Simulation summary

aqueous [ReO3(O2)]⁻, roughly trigonal bipyramidal, singlet, ligand bound by 2 O; ligand, in any protonation state: peroxide by B3LYP-D4/C-PCM with 12 explicit outer waters → mean bond length from Re to the ligand's O 1.966 Å, mean bond length from Re to oxo 1.727 Å, number of hydrogen bonds donated to the outer waters 0.00, number of hydrogen bonds accepted from the outer waters 4